crystal  case  theory  remark  result
bare β-Si3N4(0001)  etch step CHF3(g) → CHF (on 1 N) + 2 F (each on 1 Si), with the surface's Si-N parted (CHF3 breaking its C-F bond), 1.50 nm² cell  r²SCAN+rVV10  the surface is metastable, as it has a lower form  Hirshfeld charge at the saddle point on the N atom taking part in the reaction -0.42 e; Hirshfeld charge at the saddle point on the C atom taking part in the reaction 0.37 e; Hirshfeld charge at the saddle point on the F atom taking part in the reaction -0.18 e; out-of-plane dipole change per cell with the reaction products still adsorbed (relative to the surface before reaction, positive outwards) -0.14 e Å
amorphous Si2N2O with 1.7 NH2, 3.4 OH and 3.4 NH per nm²  etch step (*NH)(*O)SiF2 + HF(g) → (*O)SiF3···*NH2 (HF adding across the Si-N back bond; once the site has reacted with 1 HF), at the Si that starts bonded to F at 1.58, F at 1.60, O at 1.62 and N at 1.68 Å, 1.18 nm² cell  r²SCAN+rVV10  one patch of a glass that a learned potential made; one site of one small amorphous model; the surface is metastable, as it has a lower form  Hirshfeld charge at the saddle point on the N atom taking part in the reaction -0.27 e; Hirshfeld charge at the saddle point on the F atom taking part in the reaction -0.23 e; Hirshfeld charge at the saddle point on the H atom taking part in the reaction 0.10 e